crystal & symmetry & system & theory & remark & result \\
\hline
Σ51 (117)[1-10] symmetric tilt grain boundary in diamond-cubic Si & - & - & DFT-PBEsol & from thin grains and few k-points, so it can be tenths of an eV off; may depend on the cell's size & topmost occupied level with respect to the bulk VBM -0.21 eV; lowest unoccupied level relative to the bulk conduction band minimum 0.08 eV \\
scandium-doped wurtzite GaN (25% of cation sites) with dopants filling consecutive basal planes in turn & - & unstrained Ga$_{36}$Sc$_{12}$N$_{48}$ supercell & r²SCAN+rVV10 & not checked against measurements & static dielectric constant in the c-plane, strain-clamped 10.73; static dielectric tensor component ε$_{33}$ at fixed strain 11.38 \\
reduced-density amorphous InGaZnO$_4$ (ρ = 5.53 g cm⁻³) & - & Ga atom (bonded to 4 O at 1.83 to 1.90 Å), undefected host, quenched structure no. 6 & DFT-r2SCAN & such values missed their lab check; a learned potential made the glass; the sign means little, as η is near 1 & ⁷¹Ga quadrupole coupling constant (C_Q) -17.5 MHz; electric field gradient asymmetry parameter 0.98 \\
Si-N bond breaking in silicon nitride (modeled by the cluster Si(NH$_2$)$_2$F-NHSiH$_3$) by H2O with assistance from F⁻ in aqueous solution & - & with 3 extra explicit water molecules and 1 M etchant, via an associative route & ωB97M-V/SMD//B3LYP-D4 & this method missed its lab check; probably overstates the barrier, as another protonated group would leave first; ωB97M-V's Si-N barriers are far below those from measured etch rates & Gibbs free energy barrier at 25 °C (largest rise from the reactants or any preceding minimum) 69.4 kJ/mol; decadic logarithm of the Eyring–Polanyi rate per bond in s⁻¹ at 25 °C with etchant at 1 mol dm⁻³ 0.6 \\
Ru & P63/mmc & Si on Ru's site at the I1 stacking fault on (0001) & DFT-r2SCAN & not checked against measurements & ΔE$_{seg}$ (site adjacent to the fault plane, nearest position, negative = segregation favored) -0.200 eV; segregation energy at the lowest-energy site near the fault (negative = bound) -0.204 eV \\
clean (0001) surface of β-Si$_3$N$_4$ & - & surface Si atom (bonded to 3 N and H; 0.3 Å below the adsorbate-free surface's top heavy atom) beside intact adsorbed SiH4, coverage 0.67 × 10¹⁴ cm⁻² & PBEsol ΔSCF on r²SCAN+rVV10 geometries & its lab check passed, but had no case like this; the surface is metastable, as it has a lower form; at best metastable, as a reacted form is lower & Si 2p3/2 XPS peak position on a binding-energy scale zeroed at the adsorbate-free surface's vacuum level and calibrated with one measured line 106.82 eV; binding energy offset of the silicon 2p3/2 photoemission peak from the substrate's own peak 0.09 eV \\
CF$_2$C(O)CC(CF$_3$)O_ads on copper (111) & - & - & rev-vdW-DF2 & - & q$_{Bader}$(ads) -1.32 e; work function change upon adsorption at one adsorbate per 1.41 nm² 0.64 eV; maximum harmonic vibrational wavenumber of the adsorbate 1419 cm⁻¹ \\
dissociation of adsorbed CH$_3$C(C)C(CH$_2$)CH$_2$ into adsorbed CH$_2$CCH$_2$ and CH$_3$CC on the Al-terminated RuAl(100) surface & - & - & rev-vdW-DF2 & - & breaking C–C bond length in the transition state 2.17 Å; imaginary frequency of the transition state (magnitude, rigid slab) 332 cm⁻¹; transition-state net Bader charge of the adsorbate -3.23 e; ZPE difference between transition state and initial state -0.12 eV \\
monoclinic HfO$_2$ & - & point defect Ta$_{Hf}$, q = +1, defect density 1×10²⁰ cm⁻³, without phonon-carrier scattering, orientational average & r²SCAN + T-matrix and Boltzmann transport & this method missed its lab check on dopants that give free carriers; the defect's scattering is probably a little low; the change in the bonds probably reaches beyond the atoms calculated; the host's anharmonic force constants fit less well than usual & lattice thermal conductivity at 300 K with a boundary scattering length of 20 nm 5.31 W m-1 K-1; lattice thermal conductivity at 300 K with a boundary scattering length of 100 nm 8.30 W m-1 K-1; lattice thermal conductivity at 300 K with a boundary scattering length of 1000 nm 11.5 W m-1 K-1 \\
bare Mo(110) & - & Al atom (in C2H6Al; bonded to 2 C, and to 3 Mo of the surface) of reacted AlMe2Cl (split into C2H6Al (on Mo) and Cl (on Mo)), coverage 0.89 per nm² & r²SCAN ΔSCF on r²SCAN+rVV10 geometries & not checked against measurements; other products may be lower & chemical shift of the aluminum 2p3/2 binding energy relative to aluminum bound to 2 C and Cl in vapour-phase dimethylaluminium chloride, after adding the work function that the surface has before adsorption -3.65 eV; initial-state part of the Al 2p3/2 shift (relative to Al bonded to 2 C and Cl in gaseous AlMe2Cl, after adding the adsorbate-free surface's work function) -0.29 eV; final-state (screening) part of the Al 2p3/2 shift (relative to Al bonded to 2 C and Cl in gaseous AlMe2Cl, after adding the adsorbate-free surface's work function) -3.36 eV \\
densified amorphous SiO2 & - & one Xe atom, at one cell's bottleneck, in a ring of 8 Si and 8 O atoms, centred 1.69 Å from the nearest atom of the undisturbed glass, closest contact Xe to O 2.70 Å & r²SCAN+rVV10 & not checked against measurements; the glass is a bond-switching model & percolation barrier for permeation through the glass, measured from the free gas 4.09 eV; E$_a$ for diffusion (highest transition state on the easiest route through the glass vs. the most stable site) 3.94 eV; zero-point energy correction to the permeation barrier 0.02 eV \\
reaction acac* → CH$_3$C(O)CHC(CH$_2$)O* + H* on Al/Ir-terminated IrAl(110) & - & acac: acetylacetonate & rev-vdW-DF2 & - & C–H distance in the transition state, breaking bond 1.44 Å; imaginary frequency of the transition state (magnitude, rigid slab) 643 cm⁻¹; transition-state net Bader charge of the adsorbate -1.18 e; ZPE difference between transition state and initial state -0.12 eV \\
isomerization of the cyclic adsorbate cyclo[C(O)CCHCHCCHCHCH$_2$]* to ring-opened CCHCHCCHCHCH$_2$CO* on Rh(211) & - & - & optB88-vdW//rev-vdW-DF2 & the same calculation in rev-vdW-DF2 missed its lab check & energy barrier for the surface reaction from the adsorbed initial state 0.35 eV \\
the reaction Mo(NH)Br* → MoBr* + NH* on Mo/N-terminated β-Mo2N(001) & - & - & optB88-vdW//rev-vdW-DF2 & this method puts whole depositions too far uphill & ΔE of reaction with adsorbates at infinite separation 0.52 eV \\
an O vacancy with added F near the interface of Al2O3 on Si(001) & - & 0.2 Å into the amorphous Al2O3 from interface 1, the upper (001) face of Si against Al2O3 & DFT-HSE06 & one site in one model; a metastable level; this method missed its lab check & E(+1/0) − E$_V$, with E$_V$ of Si 1.08 eV; E(0/-1) − E$_V$, with E$_V$ of Si 0.39 eV \\
gaseous IrOBr & - & name: bromooxoiridium & B2GP-PLYP-D3(BJ)//ωB97X-D3(BJ) & not checked against measurements; a ground state's spin is unsure; spin-contaminated & electron affinity (adiabatic) 2.42 eV; negative-ion vertical detachment energy 2.72 eV \\
a-Al$_2$O$_3$ slab with 7.2 surface OH per nm² & - & reaction Ru(C6H6)(chd) → Ru(C6H6)* + chd (with further changes of bonds; Ru(C6H6)(chd) = (benzene)(1,3-cyclohexadiene)ruthenium), lateral cell area: 1.11 nm² & ωB97M-V//r²SCAN+rVV10 & r2SCAN+rVV10 missed its lab check on barriers; a lower path may exist; crowded by its periodic images; one patch of a glass that a learned potential made; other bonds change too; the slab has a lower form & transition-state energy relative to the separated reactants 1.35 eV \\
AlAu$_2$Hf$_3$ & #227 & r2SCAN-optimized geometry & r²SCAN+SOC & - & ρ₀λ product (constant mean free path approximation) 35.1 ×10⁻¹⁶ Ω m² \\
Cu3Au-type NaPb$_3$ & - & r2SCAN-optimized geometry & r²SCAN+SOC + Boltzmann transport with a constant mean free path & not checked against measurements & Δρ$_⊥$/ρ$_0$ (orbital, averaged over three axes, Bλ = 100 T·nm) 1.8 %; Δρ$_⊥$/ρ$_0$ (orbital, averaged over three axes, Bλ = 1000 T·nm) 38 %; orbital Δρ$_∥$/ρ$_0$ averaged over three axes at Bℓ = 100 T·nm 0.74 %; orbital Δρ$_∥$/ρ$_0$ averaged over three axes at Bℓ = 1000 T·nm 19 % \\
gas-phase reaction Ti(NHMe)4 → Ti(NHMe)3 + NHMe & - & - & a collision-limit estimate on PBE0-D3(BJ) & not checked against measurements & upper bound on log10(k∞/s⁻¹) at 200 °C -17.0; upper bound on log10(k∞/s⁻¹) at 300 °C -10.7; upper bound on log10(k∞/s⁻¹) at 400 °C -6.4 \\
bare (110) surface of rutile TiO$_2$ & - & reaction Ti* + SiCl4(g) → [1 Si in Ti's place]* + TiCl4(g) at a top Ti atom (originally bonded to 5 O), lateral cell area of 1.15 nm² & HSE06-D3(BJ)//r²SCAN+rVV10 & not checked against measurements; sensitive to the slab's thickness & reaction energy for the conversion step 0.10 eV \\
non-crystalline Ga$_2$O$_3$ & - & O atom (bonded to 3 Ga; 2.93 Å from the defect) at an O vacancy holding one H (charge +1; as H on metal; the missing O was bonded to 3 Ga; nearest metals Ga at 1.7 Å, Ga at 2.5 Å, Ga at 2.6 Å, Ga at 3.6 Å and Ga at 3.6 Å) & HSE06 on r²SCAN geometries & such values missed their lab check; a learned potential made the glass; includes a lasting rearrangement of the glass & ¹⁷O quadrupole coupling C_Q (eQV_zz/h) 4.17 MHz \\
bare (100) face of TiN & - & reaction HBpin → C6H12BO2* + H* (by C-H scission, on the surface's metal atoms; HBpin = pinacolborane), at a gas pressure of 10 Pa, in a 1.16 nm² simulation cell & transition-state theory on r²SCAN+rVV10 & this method missed its lab check on sticking probabilities; with estimated vibrations & lg(A/s⁻¹) for the forward reaction of the adsorbed reactant, T = 250 °C 12.2; log k (base 10, k in s⁻¹) for the surface reaction from the adsorbed state at 250 °C -6.6 \\
amorphous In-Ga-Zn oxide (In:Ga:Zn = 1:3:6) & - & O atom (neighbours Zn at 1.90 Å (which has 4 O), Zn at 1.91 Å (4 O), In at 2.00 Å (4 O); 3.73 Å from the defect) at an O vacancy (charge +2; the missing O was bonded to 1 Ga and 2 Zn; nearest metals Ga at 1.8 Å, Zn at 2.6 Å, Zn at 3.0 Å, Zn at 3.3 Å and Zn at 3.5 Å), 1 eV broadening, energy scale calibrated to ZnO's measured peak & LAK with a full core hole on r²SCAN geometries & such values missed their lab check; a learned potential made the glass; includes a lasting rearrangement of the glass & rising-edge energy at 0.25 Mb in the O K-edge absorption spectrum 531.25 eV; absorption-weighted mean photon energy ⟨E⟩ at the O K edge from 528 to 548 eV 538.32 eV; position of the 1st of 3 absorption peaks at the O K edge 536.9 eV; O K-edge XAS peak position (peak 2 of 3) 543.6 eV; energy position of peak 3 of 3 in the O K-edge absorption spectrum 546.2 eV \\